Calculated properties

Task: estimate the DFT (PBEsol) result for the band of the symmetric C-H stretch of CH3 bonded to N (2 modes per cell) at the reacting site after the step N-H* + Hf(NEtMe)4 → N-Hf(NEtMe)3* + HNEtMe on α-cristobalite SiO2(101) with 4.9 NH2 per nm² (1.6 nm² cell) (remark: such values missed their lab check in r2SCAN+rVV10; one of several forms of this termination; the product may have lower forms).
Answer: intensity-weighted mean harmonic frequency 2856 cm-1

Task: estimate the HSE06 at r2SCAN's lattice result for a substitutional Ge dopant adjacent to a N interstitial in Si-I (charge +1, Cs symmetry, local vibrational mode: the highest of 2, mainly a stretch of Si-N).
Answer: harmonic frequency calculated in the 64-atom host supercell with one k-point 898 cm-1

Q: What does RPBE at r2SCAN's lattice give for a N-for-O substitution adjacent to a H interstitial in HfO2 in #29 (charge -2, at a 4-fold site of O, C1 symmetry, local vibrational mode: the 3rd highest of 3)?
A: The harmonic vibrational wavenumber is 1053 cm-1.

Q: What does PBEsol at r2SCAN's lattice give for an Al-for-Si substitution adjacent to a H interstitial in beta-Si3N4 (charge 0, C1 symmetry, local vibrational mode: the highest of 5, mainly a stretch of N-H) (remark: rough, as the stretch pulls hard on its neighbours)?
A: The harmonic vibrational wavenumber is 2458 cm-1.